Simulation summary

## single N-for-O substitution in an amorphous InGaZnO4 model obtained by cooling at 3 K ps⁻¹, at an O site originally bonded to Zn at 1.99 Å, In at 2.03 Å, In at 2.05 Å
DFT-HSE06 results
remark: a learned potential made the glass; not checked against measurements, and a related check on crystals missed; one site in one model
reaction energy of filling the O vacancy (negative if favourable) (from ½N2, charge 0 when empty and -1 when filled, Fermi level at the conduction band minimum): 1.06 eV
reaction energy of filling the O vacancy (negative if favourable) (from ½N2, charge +2 when empty and -1 when filled, Fermi level at the conduction band minimum): 0.18 eV